{"formula": "elementary step SiIN(C(CH3)(NCH3))(CH3)* → SiI* + Me-amd* on CoSi2(110) with mixed Co/Si termination", "case": "Me-amd: N,N'-dimethylacetamidinate", "xc": "rev-vdW-DF2", "N-Si distance in the transition state (breaking bond) [Å]": 2.21, "magnitude of the transition state's imaginary frequency (rigid slab) [cm-1]": 132, "net Bader charge on the adsorbate in the transition state [e]": -0.56, "zero-point correction to the forward barrier [eV]": 0.01}